We ran r2SCAN on HSE06 geometries on Si on the Hf site in ordered Hf0.5Zr0.5O2 (Pc) (polar orthorhombic phase, Hf and Zr in alternate (001) planes, charge -1, spin 1/2, about C1 symmetry, nucleus: O with 1 Si at 1.67 Å, 1 Hf at 2.17 Å and 1 Zr at 2.24 Å, 1.67 Å from the atom with the most spin) (remark: in a test radical the isotropic part was over 25% off the all-electron value) and found that its isotropic part of the ¹⁷O hyperfine tensor is -68.0 MHz and its electron–nuclear dipolar coupling constant T for ¹⁷O (A∥ = A_iso + 2T) is -10.5 MHz.
We ran DD-PBE0 on HSE06 geometries on Pb on the Si site in alpha-quartz silica (P3221) (charge +1, spin 1/2, about C1 symmetry, nucleus: O with 2 Si at 1.59 to 1.64 Å, 2.54 Å from the atom with the most spin) (remark: HSE06, which gave the structure, may spread the hole too far) and found that its isotropic part of the ¹⁷O hyperfine tensor is -9.76 MHz, its electron–nuclear dipolar coupling constant T for ¹⁷O (A∥ = A_iso + 2T) is -7.53 MHz, its ¹⁷O quadrupolar coupling constant C_Q is -5.17 MHz and its site spin magnetisation (Voronoi-cell integration) is 0.037 electrons.
We ran DFT-HSE06 on a vacancy of Zn in InGaZnO4 (P2/m) (Ga and Zn ordered in rows, charge -1, spin 1/2, about Cs symmetry, nucleus: O with 3 In at 2.20 to 2.21 Å, with the most spin) (remark: this charge is never the stable one) and found that its isotropic part of the ¹⁷O hyperfine tensor is -51.7 MHz, its electron–nuclear dipolar coupling constant T for ¹⁷O (A∥ = A_iso + 2T) is -123 MHz, its ¹⁷O quadrupolar coupling constant C_Q is -13.6 MHz, its nuclear quadrupole coupling asymmetry η is 0.01, its site spin magnetisation (Voronoi-cell integration) is 0.837 electrons and its s-orbital spin population in the atom's PAW sphere is 0.013 electrons.
We ran PBEsol on HSE06 geometries on an interstitial H atom next to an interstitial H atom in rutile titanium dioxide (charge 0, spin 1, about C1 symmetry, nucleus: O with 3 Ti at 1.87 to 2.03 Å, 5.85 Å from the atom with the most spin) and found that its isotropic part of the ¹⁷O hyperfine tensor is 1.86 MHz, its electron–nuclear dipolar coupling constant T for ¹⁷O (A∥ = A_iso + 2T) is -0.90 MHz and its site spin magnetisation (Voronoi-cell integration) is 0.011 electrons.
We ran DFT-HSE06 on Ti on the Hf site in baddeleyite-type hafnium oxide (charge +1, spin 1/2, about C1 symmetry, nucleus: O with 3 Hf at 2.03 to 2.15 Å, 2.73 Å from the atom with the most spin) and found that its isotropic part of the ¹⁷O hyperfine tensor is -6.91 MHz, its electron–nuclear dipolar coupling constant T for ¹⁷O (A∥ = A_iso + 2T) is -6.96 MHz, its ¹⁷O quadrupolar coupling constant C_Q is 0.82 MHz, its nuclear quadrupole coupling asymmetry η is 0.57, its site spin magnetisation (Voronoi-cell integration) is 0.039 electrons and its s-orbital spin population in the atom's PAW sphere is 0.001 electrons.
When a missing Si atom in zircon-type hafnium silicate (charge 0, spin 1, about C1 symmetry, nucleus: O with 1 O at 1.21 Å, part of the defect and with the most spin) is calculated with DD-PBE0 on HSE06 geometries (remark: a lower, rearranged state exists; the state is in doubt), the isotropic part of the ¹⁷O hyperfine tensor is -48.4 MHz, the electron–nuclear dipolar coupling constant T for ¹⁷O (A∥ = A_iso + 2T) is 51.8 MHz, the ¹⁷O quadrupolar coupling constant C_Q is -8.20 MHz and the site spin magnetisation (Voronoi-cell integration) is 1.084 electrons.
When Cu on Ti's site in tetragonal SrTiO3 (I4/mcm) (charge -1, spin 1, about C1 symmetry, nucleus: O with 1 Ti at 1.93 Å, 1 Cu at 1.97 Å and 4 Sr at 2.68 to 2.75 Å, 1.97 Å from the atom with the most spin, mean of 3 alike) is calculated with DD-PBE0 on HSE06 geometries (remark: some of the distortion may be the host's own), the isotropic part of the ¹⁷O hyperfine tensor is -29.0 MHz, the electron–nuclear dipolar coupling constant T for ¹⁷O (A∥ = A_iso + 2T) is -13.0 MHz, the ¹⁷O quadrupolar coupling constant C_Q is -4.59 MHz and the site spin magnetisation (Voronoi-cell integration) is 0.150 electrons.
We ran PBEsol on HSE06 geometries on N on O's site next to interstitial H in wurtzite ZnO (P63mc) (charge +1, spin 1/2, about Cs symmetry, nucleus: O with 4 Zn at 1.96 to 1.98 Å, 3.22 Å from the atom with the most spin, mean of 2 alike) and found that its isotropic part of the ¹⁷O hyperfine tensor is -3.12 MHz, its electron–nuclear dipolar coupling constant T for ¹⁷O (A∥ = A_iso + 2T) is -6.13 MHz, its ¹⁷O quadrupolar coupling constant C_Q is -0.64 MHz and its site spin magnetisation (Voronoi-cell integration) is 0.036 electrons.
We ran PBEsol on HSE06 geometries on a missing Al atom next to F on the O site in α-alumina (R-3c) (charge -1, spin 1/2, about C1 symmetry, nucleus: O with 4 Al at 1.86 to 2.08 Å, 2.3 Å from the atom with the most spin) and found that its isotropic part of the ¹⁷O hyperfine tensor is -21.5 MHz, its electron–nuclear dipolar coupling constant T for ¹⁷O (A∥ = A_iso + 2T) is -21.0 MHz, its ¹⁷O quadrupolar coupling constant C_Q is 3.03 MHz and its site spin magnetisation (Voronoi-cell integration) is 0.128 electrons.
We ran DFT-HSE06 on Fe on Zr's site in monoclinic ZrO2 (P21/c) (charge 0, spin 2, about C1 symmetry, nucleus: O with 3 Zr at 2.10 to 2.20 Å and 1 Fe at 2.31 Å, 2.31 Å from the atom with the most spin) (remark: the ground state is unsure) and found that its isotropic part of the ¹⁷O hyperfine tensor is -9.62 MHz, its electron–nuclear dipolar coupling constant T for ¹⁷O (A∥ = A_iso + 2T) is -2.79 MHz, its ¹⁷O quadrupolar coupling constant C_Q is -1.25 MHz, its nuclear quadrupole coupling asymmetry η is 0.22, its site spin magnetisation (Voronoi-cell integration) is 0.054 electrons and its s-orbital spin population in the atom's PAW sphere is 0.005 electrons.
We ran DFT-HSE06 on N on the O site in rutile tin dioxide (charge +3, spin 1, about C1 symmetry, nucleus: O with 3 Sn at 2.05 to 2.09 Å, 2.55 Å from the atom with the most spin) (remark: this charge is never the stable one) and found that its isotropic part of the ¹⁷O hyperfine tensor is -8.07 MHz, its electron–nuclear dipolar coupling constant T for ¹⁷O (A∥ = A_iso + 2T) is -4.58 MHz, its ¹⁷O quadrupolar coupling constant C_Q is 6.54 MHz, its nuclear quadrupole coupling asymmetry η is 0.37, its site spin magnetisation (Voronoi-cell integration) is 0.050 electrons and its s-orbital spin population in the atom's PAW sphere is 0.002 electrons.
When a native O interstitial in C-type yttrium oxide (charge +1, spin 1/2, about C1 symmetry, nucleus: O with 1 O at 1.32 Å and 3 Y at 2.29 to 2.97 Å, part of the defect and with the most spin) is calculated with r2SCAN on HSE06 geometries (remark: in a test radical the isotropic part was over 25% off the all-electron value), the isotropic part of the ¹⁷O hyperfine tensor is -66.1 MHz and the electron–nuclear dipolar coupling constant T for ¹⁷O (A∥ = A_iso + 2T) is -85.6 MHz.